TaSn$_4$S$_6$Se$_4$ (P3m1), substitutional arsenic impurity at the sulfur site (site 6 of 6), 1 in every 18 substituted | rVV10 | substitution energy: 1.72 eV
SrLa5In6 (Immm), neutral La-on-In antisite (next to 6 In, 6 La and 2 Sr), 24-atom cell, from the pure elements | r2SCAN+SOC (remark: doubtful: it includes the strain energy of another functional's geometry) | defect formation enthalpy ΔH$_f$: 1.42 eV
HfCo$_6$Ge$_4$Si$_2$ (P312), substitutional zinc impurity at the germanium site (site 1 of 3), 1 in every 12 substituted | PET-OMAD-S (machine-learned potential) | substitution energy: 0.61 eV
ordered Cd$_{0.25}$Zn$_{0.625}$Hg$_{0.125}$S$_{0.25}$Te$_{0.75}$ (Amm2) | DFT-PBEsol | cell volume per atom: 27.8 Å³/atom
alpha′-Ag$_3$In(311) surface, t$_{film}$ = 5.0 Å | DFT-PBEsol | electron work function: 4.35 eV
FrAuSe (Cmcm), neutral missing gold atom, 24-atom simulation cell | DFT-r2SCAN (remark: doubtful: the moment doesn't fit the electron count, so bands are partly filled on this k-mesh) | net spin magnetisation per cell: 0.778 μ_B | maximum local spin moment: 0.101 μ_B
Ti3GaC (P4/mbm), (100) surface, 5.8 Å film | DFT-HSE06 | electron work function: 2.59 eV
Ca$_2$TiPt$_3$Si$_4$ (C222), substitutional copper impurity at the platinum site (4-fold site), 1 in every 9 substituted | PET-OMat-S (machine-learned potential) | substitution energy: 1.68 eV
cesium copper tribromide(100) surface (I4/mmm), t$_{film}$ = 11.0 Å | DFT-r2SCAN (remark: doubtful) | electron work function: 5.99 eV
TaCr$_2$ (Fd$\bar{3}$m), substitutional rhenium impurity at the tantalum site, 1 in every 8 substituted | DFT-r2SCAN | density of electronic states g(E) within roughly 0.4 eV on either side of the Fermi level: 1.041 states/eV per atom
NbMo$_3$S$_3$Se$_5$ (Cm), neutral missing molybdenum atom (next to 2 S and 4 Se), 24-atom simulation cell | rVV10 | density of electronic states g(E) within roughly 0.4 eV on either side of the Fermi level: 0.529 states/eV per atom
Rh$_5$Pt$_4$(001) surface (I4/mmm), t$_{film}$ = 5.8 Å | DFT-PBEsol | surface energy γ: 2.54 J/m²
Y8AsP3Te4 (R-3m), Sc substituting for Y (next to 1 As, 2 P and 3 Te), 1 in 16 | DFT-r2SCAN | substitution energy: 0.58 eV
BaCa$_2$LaAg$_4$ (R$\bar{3}$m), substitutional strontium impurity at the barium site, 1 in every 4 substituted | DFT-PBEsol | density of electronic states g(E) within roughly 0.4 eV on either side of the Fermi level: 0.693 states/eV per atom
Cs$_2$Rb$_2$K$_4$PdPt$_3$Te$_8$ (P1) | SCAN+rVV10 (remark: doubtful: it includes the strain energy of another functional's geometry) | formation energy: -0.93 eV atom⁻¹
Hf$_2$VN$_3$(10$\bar{1}$0) surface (P$\bar{3}$m1), t$_{film}$ = 8.1 Å | HSE12+SOC (remark: doubtful) | density of electronic states g(E) within roughly 0.2 eV on either side of the Fermi level: 0.168 states/eV per atom
low-pressure magnesium boron nitride, substitutional platinum impurity at the boron site, 1 in every 6 substituted | DFT-r2SCAN | lattice parameter a: 3.555 Å | unit cell dimension c: 16.18 Å | average distance from the dopant site to its 2 nearest neighbors: 1.843 Å | volumetric strain based on volume per atom: 2.246 %
ordered Sb$_2$S$_{1.5}$Se$_{0.5}$Te (Cm), substitutional bismuth impurity at the antimony site (next to 6 Te), 1 in every 12 substituted | HSE06+D3(BJ) | substitution energy: -0.22 eV
BaCu$_2$O$_2$ (I4$_1$/amd), substitutional strontium impurity at the barium site, 1 in every 6 substituted | PET-OMat-S (machine-learned potential) | substitution energy: -0.18 eV
MgBeSe2 (Cm) | DFT-HSE06 | lattice parameter a: 12.89 Å | b lattice parameter: 3.867 Å | unit cell dimension c: 6.924 Å | D$_{calc}$: 3.727 g/cm³ | mean NN distance: 2.321 Å | β (conventional cell): 98.97 degrees
HfZr$_2$NbN$_4$ (P4/mmm), substitutional bismuth impurity at the zirconium site, 1 in every 8 substituted | DFT-r2SCAN | lattice parameter a: 3.225 Å | unit cell dimension c: 9.165 Å | average distance from the dopant site to its 6 nearest neighbors: 2.376 Å | volumetric strain based on volume per atom: 2.472 %
Bi2SiO5 (Cmc21) | DFT-PBEsol (remark: doubtful) | average electron effective mass: 0.55 m0
arsenopyrite-type FeAsTe(100) surface, t$_{film}$ = 11.2 Å | DFT-PBEsol | ionization potential (IP): 4.79 eV
CdS (P42/mnm), (101) surface, 10.7 Å film | optB88-vdW (remark: doubtful: it includes the strain energy of another functional's geometry) | surface energy γ: 0.53 J/m²
ordered Zr$_{0.75}$Ti$_{0.25}$Pd$_3$ (P$\bar{3}$m1) | HISS | calculated bandgap: 0.00 eV
KBiSTe (R3m), (11-20) surface, 4.3 Å film | r2SCAN+D3(BJ)+SOC (remark: doubtful: it includes the strain energy of another functional's geometry) | surface energy γ: 0.28 J/m²
PdNi$_3$B$_2$ (Fmm2), neutral palladium on the nickel site (site 2 of 2), 36-atom simulation cell | DFT-r2SCAN | density of electronic states g(E) within roughly 0.4 eV on either side of the Fermi level: 0.545 states/eV per atom
Mg2CuAs2O8 (P-1), (001) surface, 12.4 Å film | DFT-PBEsol | magnetic moment per atom: 0.08 Bohr magnetons per atom
Ti$_2$FePtSb$_2$(110) surface (I$\bar{4}$2d), t$_{film}$ = 6.4 Å | DFT-PBEsol | ionization potential (IP): 4.43 eV
Co$_3$Ag$_4$Cu$_5$ (P3m1), substitutional cadmium impurity at the copper site (site 2 of 5), dopant: Cd, 20% | DFT-r2SCAN (remark: doubtful) | net spin magnetisation per cell: 5.576 μ_B
Bi2S2Te (R-3m), sheet, 1 layer | r2SCAN+rVV10 | cleaving energy: 0.29 J/m²
Ca$_2$Ni$_3$AgSb$_4$ (P$\bar{4}$m2) | r2SCAN+SOC | density of electronic states g(E) within roughly 0.4 eV on either side of the Fermi level: 0.465 states/eV per atom